{"compound": "overlayer of CH3 on Al-terminated Ni2Al3(10-11)", "system": "supercell area of 1.21 nm²", "method": "rev-vdW-DF2", "work function (10.8 per nm²) [eV]": 4.51, "mean Bader charge per adsorbate (10.8 per nm²) [e]": -0.71}
{"compound": "Ge vacancy near the GeO2/Ge(001) interface", "system": "in Ge, 2.1 Å from interface 1, site coordinated by 4 Ge, E_F at the Ge VBM, chemical potential referenced to Ge", "method": "HISS", "remark": "one site in one model; includes a wider rearrangement of the stack; its rebonding leaves an atom further out short of a bond; not converged with the cell's size; not checked against measurements", "formation energy (charge -4) [eV]": 6.01}
{"compound": "reaction Ni(acac)2* → Ni(acac)* + acac* on Ni/Si-terminated NiSi(111) precovered with 2.6 N(CH3)2 per nm²", "system": "1.54 nm² cell, acac: acetylacetonate", "method": "RPBE//rev-vdW-DF2", "remark": "the layer rearranges into a higher form than its reference, and a lower one may exist; an adsorbed state may be short-lived; a lower path may have been missed; DFT didn't follow the whole path; the reactant is unbound in this method, so this means little; the top lies below the separated reactants or products", "activation barrier from the adsorbed reactant [eV]": -0.16}
{"compound": "InSb(110) clean surface", "system": "reaction PH2C(CH3)3(g) → PHC(CH3)3* + H* (dissociative adsorption; PHC(CH3)3 goes to the In atom and H to the Sb atom) at two bonded surface atoms (bare In and bare Sb), 1.80 nm² supercell", "method": "r²SCAN+rVV10", "Bader charge of the reacting Sb atom at the transition state [e]": -0.35, "Bader charge of the reacting In atom at the transition state [e]": 0.57, "Bader charge of the reacting P atom at the transition state [e]": 0.67, "Bader charge of the reacting H atom at the transition state [e]": -0.10}
{"compound": "Q³ α-cristobalite SiO2(101) surface (4.9 SiOH nm⁻²)", "system": "band of the antisymmetric C-H stretch of CH3 bonded to C (4 modes per cell) at the reacting site after the step O-SiMe3* + AlMe2(OiPr) → O-AlMe(OiPr)* + SiMe4 (earlier: SiMe3(NMe2) binds at O-H and loses NMe2 as HNMe2), 1.6 nm² surface cell", "method": "r²SCAN+rVV10", "remark": "the product may have lower forms", "mean length of the stretching bonds [Å]": 1.093, "Cartesian force constant between the bond's two atoms (along the bond) [eV/Å²]": 29.8}
{"compound": "bixbyite Y2O3", "system": "hafnium dopant on an yttrium site (Hf(Y)), Y site surrounded by 6 O atoms averaging 2.28 Å away, m_tot(q = 0) = 1 μB, m_tot(q = -1) = 0 μB, q = 0 not in its ground-state configuration", "method": "DFT-r2SCAN", "remark": "such values missed their lab check", "relaxation energy (charge 0, from the geometry of charge -1) [eV]": 1.16, "Huang Rhys factor (charge 0, from the geometry of charge -1)": 39, "effective phonon energy (charge 0, along the 0/-1 configuration coordinate) [meV]": 24, "effective phonon energy (charge -1, along the 0/-1 configuration coordinate) [meV]": 19}
{"compound": "Cl2 adsorbed on bare bixbyite In2O3(111)", "system": "coverage 0.56 per nm², intact", "method": "HSE06-D3//r²SCAN+rVV10", "remark": "not checked against measurements; at best metastable, as a reacted form is lower in r2SCAN+rVV10", "adsorption energy (negative if bound) [eV]": -0.54}
{"compound": "the reaction AlCpI* → Al(Cp)* + I* on Al/Cu-terminated η2-CuAl(001) (axes b < c < a)", "method": "rev-vdW-DF2", "Al-I distance in the transition state (breaking bond) [Å]": 4.69, "magnitude of the transition state's imaginary frequency (rigid slab) [cm-1]": 7, "net Bader charge on the adsorbate in the transition state [e]": -1.34, "zero-point correction to the forward barrier [eV]": -0.09}
{"compound": "alpha-Al2O3", "system": "silver dopant on an aluminum site (Ag(Al)), charge -1, spin 1/2, about C1 symmetry, nucleus: O with 3 Al at 1.79 to 1.91 Å and 1 Ag at 2.08 Å, 2.08 Å from the atom with the most spin", "method": "DFT-HSE06", "isotropic ¹⁷O hyperfine coupling a [MHz]": -20.9, "axial ¹⁷O hyperfine coupling b (A∥ = a + 2b) [MHz]": -11.4, "quadrupole coupling eQVzz/h of ¹⁷O [MHz]": 1.88, "field-gradient asymmetry η": 0.76, "net spin on the atom (in its Voronoi cell) [electrons]": 0.059, "net s spin on the atom (in its PAW sphere) [electrons]": 0.003}
{"compound": "(-111) surface of monoclinic HfO2, hydroxylated with 2.3 terminal and 2.3 bridging OH plus 2.3 H2O per nm²", "system": "reaction O-H* + BCl3 → O-BCl2* + HCl (first ligand exchange), cell area 1.31 nm²", "method": "HSE06-D3(BJ)//r²SCAN+rVV10", "remark": "not checked against measurements; other bonds change too", "reaction energy (from the separated reactants to the separated products) [eV]": -1.88}
{"compound": "wurtzite AlN", "space_group": "P6_3mc", "system": "calcium dopant on an aluminum site neighboring a germanium dopant on an aluminum site (Ca(Al)–Ge(Al)), charge -1, spin 1/2, about C1 symmetry, nucleus: Ca with 5 N at 2.19 to 2.96 Å, part of the defect, 3.28 Å from the atom with the most spin", "method": "DFT-HSE06", "remark": "this charge is never the stable one; the isotropic part lacks core polarization", "isotropic ⁴³Ca hyperfine coupling a [MHz]": -0.04, "axial ⁴³Ca hyperfine coupling b (A∥ = a + 2b) [MHz]": -0.12}
{"compound": "amorphous In-Ga-Zn oxide (In:Ga:Zn = 3:1:1)", "system": "In atom (bonded to 5 O at 2.07 to 2.23 Å), defect-free, quenched sample 6", "method": "DFT-r2SCAN", "remark": "such values missed their lab check, which had only other elements; a learned potential made the glass", "quadrupole coupling C_Q of ¹¹⁵In [MHz]": -160, "field-gradient asymmetry η": 0.08}